rocksalt YS | TASK (remark: not checked against measurements) | Fermi surface area summed over both spins 30.5 Å⁻² | mean Fermi velocity 10.4 ×10⁵ m/s | density of states at the Fermi level 0.422 states/(eV atom)
zirconium cobalt boride (ZrCo₃B₂) (No. 191) | RPBE (remark: not checked against measurements; the lattice has imaginary phonons at 295 K in one or more functionals) | Fermi surface area summed over both spins 30.1 Å⁻² | mean Fermi velocity 4.13 ×10⁵ m/s | density of states at the Fermi level 0.613 states/(eV atom)
Ca₂MgPt₂ intermetallic (No. 71) | TASK (remark: not checked against measurements) | Fermi surface area summed over both spins 20.9 Å⁻² | mean Fermi velocity 8.19 ×10⁵ m/s | density of states at the Fermi level 0.381 states/(eV atom)
L12 NbRh₃ | DFT-PBEsol (remark: not checked against measurements) | Fermi surface area summed over both spins 33.3 Å⁻² | mean Fermi velocity 6.21 ×10⁵ m/s | density of states at the Fermi level 0.525 states/(eV atom)